compound  space group  case  method  remark  result  lab value
BaHg  Pm-3m  (110) surface, 11.6 Å film  GGA-PBE  -  density of states within about 0.2 eV of the Fermi level 0.841 states/eV per atom  -
fcc Fe  Fm-3m  -  r²SCAN  not the ground state  density of states within about 0.2 eV of the Fermi level 0.794 states/eV per atom; mean Fermi velocity 4.507 10⁵ m/s; spin polarisation near the Fermi level -66.77 %; largest spin moment on one atom 2.929 μB  ordered moment 0.7 μB (γ, for Fe, neutron diffraction)
InZrCN  -  (110)-oriented film, about 9 Å thick (on the ordered crystal's own axes), with Al for the outermost In  GGA-PBEsol  -  density of states within about 0.2 eV of the Fermi level 0.229 states/eV per atom  -
Li  -  (0001)-oriented film, about 10 Å thick, with Au for the outermost Li  GGA-PBEsol  -  density of states within about 0.2 eV of the Fermi level 0.338 states/eV per atom  -
PtTe  R-3m  -  LDA  -  density of states within about 0.2 eV of the Fermi level 0.489 states/eV per atom; mean Fermi velocity 7.814 10⁵ m/s  -
PtNiGe2  P21/m  -  r2SCAN+rVV10  -  density of states within about 0.2 eV of the Fermi level 0.359 states/eV per atom  -
Cu3Ga  P63/mmc  (0001) surface, 6.4 Å film  r²SCAN  -  density of states within about 0.2 eV of the Fermi level 0.409 states/eV per atom  -
NiPdSi (110)  F-43m  7.8 Å film  GGA-PBEsol  -  density of states within about 0.2 eV of the Fermi level 0.619 states/eV per atom  -